Computed values

Within DFT-r2SCAN, the (010) surface plane of monoclinic calcium aluminum oxide (CaAl2O4) (P2_1/m) (5.7 Å thick film) is found to have a surface energy of 1.15 J/m². The (110) surface plane of tetragonal Mn3Co5Ni2 intermetallic (P4/mmm) (6.9 Å thick film) was studied in DFT-r2SCAN (remark: not the ground state; doubtful: it includes the strain energy of another functional's geometry), where its surface energy equals 1.30 J/m². The (001) surface plane of orthorhombic potassium zirconium fluoride (KZrF5) (Immm) (9.1 Å thick film) was studied in r²SCAN-L (remark: doubtful: it includes the strain energy of another functional's geometry), where its surface energy equals 0.17 J/m². Within PET-OMAD-S (machine-learned potential), the (100) surface of HfZrTi2As2 (I4mm) (3.7 Å film) is found to have a surface energy of 1.93 J/m². The (10-10) surface plane of rhombohedral silver tin chloride (AgSnCl3) (R-3) (4.1 Å thick film) was studied in r²SCAN+rVV10 (remark: doubtful: it includes the strain energy of another functional's geometry), where its surface energy equals 0.15 J/m². The (110) surface plane of monoclinic tantalum selenide (Ta2Se3) (P2_1/m) (5.9 Å thick film) was studied in GAM (remark: doubtful: it includes the strain energy of another functional's geometry), where its surface energy equals 0.06 J/m². Within DFT-PBEsol, the (010) surface plane of monoclinic nickel tin antimonide (Ni3Sn2Sb2) (Cm) (10.1 Å thick film) is found to have a surface energy of 1.05 J/m². Within DFT-r2SCAN, the (11-20) surface of Mg4Rh2SnGe (P-6m2) (4.4 Å film) is found to have a surface energy of 1.08 J/m².